Relaxed structures from a DFT study of Ti at the coincidence interface of Ru(0001) with β-Si3N4(0001)

They can include metastable forms and reference structures, such as a clean host or a free molecule. Learned potentials proposed many of the starting structures, and made any amorphous part.

A slab (N96Ru150Si72Ti), relaxed in r2SCAN with the first 67 atoms held:
319
Lattice="13.5215 0 0 -6.7608 11.71 0 0 0 35.77" pbc="T T F"
N 11.282 1.07 15.294
N 2.063 1.39 15.295
N 6.953 1.432 15.294
N 4.525 4.998 15.295
N 0.169 5.326 15.295
N 8.827 5.316 15.28
N -2.257 8.893 15.28
N 2.044 9.211 15.294
N 6.948 9.215 15.28
Si 5.221 1.648 15.429
Si -1.186 2.462 15.429
Si 9.543 3.704 15.356
Si -1.563 5.524 15.421
Si 5.563 6.399 15.421
Si 2.723 7.604 15.429
Si 5.194 9.401 15.356
Si -1.219 10.318 15.356
Si -4.003 11.5 15.421
N 4.496 0.027 15.486
N -2.228 3.9 15.486
N 4.488 7.787 15.486
N 9.013 0.001 16.692
Si 10.805 0.17 16.692
Si 7.971 1.469 16.692
N 8.974 2.833 16.679
N 2.252 3.904 16.69
Si 8.375 6.158 16.708
N -4.508 7.808 16.66
Si -2.761 8.08 16.708
Si 7.904 9.185 16.708
Si 1.502 10.075 16.692
N -0.181 10.261 16.679
N 4.724 10.329 16.679
Si 1.597 2.174 16.758
N -0.166 2.264 16.848
N 4.882 2.631 16.848
Si 4.079 4.202 16.758
Si 1.082 5.337 16.758
N 2.041 6.818 16.848
N -2.109 6.414 16.856
N 6.606 6.427 16.856
N -4.501 10.583 16.856
Ru -3.128 5.488 18.645
Ru 6.313 7.772 18.645
Ru -3.189 10.163 18.645
Ru 2.24 0.791 18.666
Ru -0.457 0.888 18.69
Ru 6.22 3.066 18.69
Ru 9.002 3.11 18.708
Ru 4.955 5.45 18.666
Ru 7.588 5.405 18.734
Ru -0.438 5.472 18.666
Ru -1.716 7.775 18.734
Ru 0.995 7.76 18.69
Ru -0.434 10.147 18.708
Ru -5.877 10.243 18.734
Ru 4.95 10.166 18.708
Ru 4.944 0.763 18.763
Ru 3.578 3.05 18.85
Ru -1.814 3.144 18.763
Ru 0.849 3.183 18.85
Ru 2.329 5.48 18.85
Ru -4.508 7.808 18.815
Ru 3.627 7.806 18.763
Ru 7.614 0.785 18.866
Ru 10.392 0.82 18.866
Ru 2.272 10.108 18.866
Ti 6.705 11.423 6.327
N 4.458 0.044 6.519
N 11.247 3.897 6.514
N 4.511 7.797 6.496
Si 5.171 9.51 6.569
N 6.953 1.449 6.7
N 4.523 4.947 6.711
N 0.194 5.274 6.695
N 8.79 5.35 6.681
N -2.271 8.902 6.697
N 2.055 9.216 6.697
Si -4.091 11.549 6.736
N 11.643 0.948 6.759
N 1.615 1.179 6.763
N 6.921 9.546 6.806
Si 9.543 3.965 6.937
Si -1.384 5.367 6.944
Si 2.834 7.832 6.931
Si -1.469 10.271 6.937
Si 5.37 1.445 6.962
Si -1.394 2.489 7.02
Si 5.29 6.337 6.958
N 9.04 0.03 8.014
Si 7.969 1.428 8.037
N 2.251 3.866 8.032
Si 1.218 5.308 8.042
Si 8.276 6.209 8.042
N 8.993 7.812 8.039
Si -2.771 8.019 8.037
Si 1.552 10.107 8.025
Si 10.796 0.157 8.08
Si 1.505 2.271 8.086
N 9.092 2.838 8.128
Si 4.005 4.087 8.052
N -2.074 6.358 8.144
N 6.517 6.455 8.147
N 2.29 6.735 8.139
Si 7.984 9.245 8.112
N -0.233 10.352 8.127
N 4.654 2.424 8.161
N -0.234 2.629 8.239
N 4.668 10.247 8.164
N -4.435 10.627 8.198
N 11.294 1.031 9.573
N 1.987 1.422 9.576
N 7.007 1.485 9.56
Si 5.241 1.617 9.626
Si 9.488 3.745 9.61
N -2.265 3.927 9.567
N 4.531 4.903 9.571
N 8.726 5.333 9.552
N 0.246 5.383 9.566
Si -1.509 5.545 9.619
Si 5.528 6.365 9.618
Si 2.718 7.635 9.609
N 4.485 7.797 9.552
N -2.225 8.81 9.558
N 1.972 9.239 9.554
N 6.99 9.259 9.579
Si 5.227 9.418 9.566
Si -1.211 10.259 9.602
Si -4.011 11.532 9.611
N -2.239 11.708 9.568
Si -1.232 2.486 9.674
N 9.016 0.003 11
Si 10.775 0.177 11.005
Si 7.976 1.43 11
Si 1.542 2.293 11.018
N 9.01 2.871 11.023
N 2.252 3.907 11.009
Si 4.009 4.089 11.01
Si 1.214 5.337 11.009
Si 8.286 6.201 10.995
N -2.021 6.383 11.046
N 6.526 6.372 11.043
N 2.24 6.775 11.044
N -4.509 7.809 10.995
Si -2.755 7.996 10.997
Si 7.973 9.24 11.007
Si 1.536 10.097 10.997
N -0.225 10.274 11.026
N 4.74 10.276 11.019
N -0.224 2.476 11.075
N 4.736 2.474 11.05
N -4.51 10.677 11.051
N 6.985 1.456 12.445
N 8.77 5.329 12.435
N -2.239 8.841 12.439
N 2.009 9.228 12.445
N 6.985 9.257 12.446
N 4.505 0.004 12.5
N 11.288 1.03 12.451
N 2.014 1.423 12.46
Si 5.223 1.619 12.501
Si -1.213 2.474 12.518
Si 9.511 3.722 12.467
N -2.252 3.906 12.498
N 4.522 4.936 12.456
N 0.223 5.356 12.455
Si -1.535 5.521 12.496
Si 5.543 6.379 12.495
Si 2.746 7.621 12.495
N 4.505 7.804 12.495
Si 5.222 9.421 12.459
Si -1.216 10.285 12.465
Si -4.012 11.524 12.497
N 9.013 0.001 13.911
Si 10.776 0.178 13.883
Si 7.975 1.436 13.881
Si 1.54 2.288 13.897
N 4.737 2.486 13.942
N 9.018 2.868 13.892
N 2.252 3.906 13.918
Si 4.011 4.095 13.894
Si 1.209 5.335 13.893
Si 8.295 6.196 13.872
N -2.031 6.381 13.938
N 6.538 6.375 13.938
N 2.24 6.767 13.94
N -4.508 7.808 13.892
Si -2.753 7.994 13.872
Si 7.975 9.236 13.875
Si 1.528 10.093 13.88
N -0.232 10.282 13.893
N 4.732 10.272 13.893
N -4.511 10.667 13.941
N -0.217 2.464 13.95
Ru 0.914 1.538 20.807
Ru 3.59 1.502 20.829
Ru 6.286 1.565 20.815
Ru 11.734 1.575 20.816
Ru -0.495 3.942 20.829
Ru 4.968 3.925 20.808
Ru 7.649 3.887 20.795
Ru 10.34 3.919 20.769
Ru 0.873 6.242 20.806
Ru 9.008 6.202 20.79
Ru 3.661 6.261 20.828
Ru -3.117 8.603 20.791
Ru -0.434 8.584 20.795
Ru 2.259 8.562 20.817
Ru 4.985 8.6 20.769
Ru 7.627 8.61 20.791
Ru -1.807 10.896 20.767
Ru 6.304 10.945 20.794
Ru 8.991 1.58 20.888
Ru 2.252 3.901 20.854
Ru -1.828 6.235 20.871
Ru 6.312 6.271 20.871
Ru -4.489 10.912 20.87
Ru 0.894 10.898 20.888
Ru 3.634 10.936 20.889
Ru 2.248 0.773 22.945
Ru 0.883 3.118 22.949
Ru 3.617 3.111 22.948
Ru -0.456 5.471 22.944
Ru 2.256 5.482 22.948
Ru 4.964 5.465 22.944
Ru 7.664 5.461 22.939
Ru 10.348 5.46 22.947
Ru -1.802 7.811 22.94
Ru 6.312 7.824 22.947
Ru -3.144 10.14 22.947
Ru 7.656 10.149 22.94
Ru 4.962 0.764 22.965
Ru 7.645 0.776 22.958
Ru 10.369 0.796 22.958
Ru 13.065 0.784 22.954
Ru 6.306 3.118 22.953
Ru 9.012 3.144 22.954
Ru 11.701 3.128 22.964
Ru 0.906 7.809 22.953
Ru 3.616 7.819 22.965
Ru 9.013 7.807 22.959
Ru -0.471 10.138 22.954
Ru 2.265 10.14 22.958
Ru 4.976 10.14 22.955
Ru 0.903 1.561 25.111
Ru 3.601 1.559 25.109
Ru 6.306 1.562 25.114
Ru 9.012 1.56 25.114
Ru 11.722 1.56 25.116
Ru -0.451 3.903 25.109
Ru 2.252 3.901 25.088
Ru 4.954 3.903 25.111
Ru 7.659 3.904 25.107
Ru 10.362 3.905 25.112
Ru -1.807 6.244 25.115
Ru 0.899 6.24 25.111
Ru 3.606 6.24 25.11
Ru 6.31 6.246 25.114
Ru 9.01 6.242 25.103
Ru -3.155 8.584 25.102
Ru -0.453 8.583 25.107
Ru 2.251 8.579 25.114
Ru 4.961 8.587 25.113
Ru 7.661 8.587 25.102
Ru -4.507 10.924 25.116
Ru -1.806 10.922 25.113
Ru 0.901 10.925 25.115
Ru 3.605 10.928 25.116
Ru 6.311 10.928 25.109
Ru -0.449 0.778 27.248
Ru 2.252 0.778 27.237
Ru 4.955 0.776 27.25
Ru 7.661 0.777 27.24
Ru 10.365 0.777 27.241
Ru 0.9 3.12 27.241
Ru 3.604 3.118 27.241
Ru 6.307 3.121 27.248
Ru 9.011 3.121 27.241
Ru -0.453 5.46 27.237
Ru 2.253 5.461 27.24
Ru 4.956 5.461 27.236
Ru 7.662 5.463 27.239
Ru 10.363 5.463 27.242
Ru -1.806 7.804 27.24
Ru 0.898 7.801 27.249
Ru 6.311 7.804 27.242
Ru -3.157 10.142 27.242
Ru -0.452 10.143 27.241
Ru 2.252 10.145 27.242
Ru 4.958 10.146 27.241
Ru 7.661 10.143 27.24
Ru 11.717 3.121 27.251
Ru 3.606 7.803 27.251
Ru 9.013 7.803 27.253
Ru 0.899 1.561 29.289
Ru 3.605 1.556 29.288
Ru 6.309 1.559 29.288
Ru 9.012 1.557 29.288
Ru 11.719 1.556 29.288
Ru -0.453 3.899 29.288
Ru 2.253 3.899 29.281
Ru 4.953 3.897 29.288
Ru 7.662 3.9 29.287
Ru 10.363 3.901 29.288
Ru -1.803 6.241 29.293
Ru 0.903 6.24 29.288
Ru 3.604 6.242 29.288
Ru 6.307 6.241 29.293
Ru 9.012 6.241 29.29
Ru -3.156 8.583 29.29
Ru -0.454 8.584 29.288
Ru 2.25 8.581 29.288
Ru 4.96 8.584 29.288
Ru 7.661 8.583 29.29
Ru -4.509 10.927 29.294
Ru -1.806 10.923 29.288
Ru 0.901 10.926 29.288
Ru 3.603 10.927 29.289
Ru 6.31 10.923 29.287
